Simulation summary

Compound & Space group & Case & Method & Remark & Electron affinity χ [eV] & lab value \\
\hline
W2Mo2S5Te3 & Cm & sheet, 1 layer & DFT-PBE & doubtful & 3.05 & - \\
HgTe & P3221 & (10-10) surface, 11.0 Å film & DFT (LDA) & - & 4.34 & HgTe (F-43m): electron affinity 5.5 eV \\